First-principles data

## Si3N4, Si recoil, β-Si3N4 crystal structure, CN = 4 (N), 182-atom box at 0 K, knocked away from a bond partner at ca. 3° to their bond axis, 68° from a direct hit on a bonded neighbour, inclined 87° to c, N atom 4.8 Å downrange at a lateral offset of 1.4 Å
r2SCAN molecular dynamics results
remark: not checked against measurements; from the kinematics of one head-on collision with a free atom
threshold Xe ion energy for any lasting displacement damage: 64.4 eV
knock-on threshold E_th (incident electron energy, any stable defect): 355 keV

## SiC (F-43m), recoiling C atom, bonded to 4 Si, 184-atom cell at 0 K, kicked about 3° off [-1-1-1], 3° from pointing at a bonded neighbour, on a line that passes 0.1 Å from the Si atom 1.9 Å ahead
r2SCAN molecular dynamics results
remark: not checked against measurements; from the kinematics of one head-on collision with a free atom
threshold Xe ion energy for any lasting displacement damage: 146 eV
knock-on threshold E_th (incident electron energy, any stable defect): 204 keV